Computed values

According to hybrid DFT (HSE06), monoclinic Nb2PdSe6 (C2/m) has a theoretical energy gap of 0.0 eV.

According to SOGGA, a (001) slab of orthorhombic Al2CoY (Cmcm) (7.0 Å thick film) has a theoretical energy gap of 0.0 eV.